DFT results

formula & space group & method & result \\
\hline
chalcopyrite magnesium silicon arsenide & I4̄2d & the study of doping limits (r²SCAN, against HSE06's band edges) & p-type doping limit above the valence-band top 0.02 eV; n-type doping limit below the conduction-band bottom 0.07 eV; higher doping limit 0.07 eV \\
K₂CeO₃ & C2/m & the study of doping limits (r²SCAN, against HSE06's band edges) & p-type doping limit above the valence-band top 1.13 eV; n-type doping limit below the conduction-band bottom 0.05 eV \\
RbYSe2 & R-3m & the study of doping limits (r²SCAN+rVV10, against HSE06's band edges) & p-type doping limit above the valence-band top -0.36 eV; n-type doping limit below the conduction-band bottom -0.99 eV \\
SrCaSi & Pnma & the study of doping limits (r²SCAN, against HSE06's band edges) & p-type doping limit above the valence-band top -0.26 eV; n-type doping limit below the conduction-band bottom -0.76 eV \\
Ga₂SbP & I4̄2d & the study of doping limits (r²SCAN+rVV10, against HSE06's band edges) & p-type doping limit above the valence-band top -0.86 eV; n-type doping limit below the conduction-band bottom 0.11 eV \\
Ag₃Mg₂TaO₆ & P6₃22 & the study of doping limits (r²SCAN, against HSE06's band edges) & p-type doping limit above the valence-band top -0.03 eV; n-type doping limit below the conduction-band bottom 0.68 eV \\
B3 beryllium telluride & - & the study of doping limits (r²SCAN+rVV10, against HSE06's band edges) & p-type doping limit above the valence-band top -1.01 eV; n-type doping limit below the conduction-band bottom 0.61 eV \\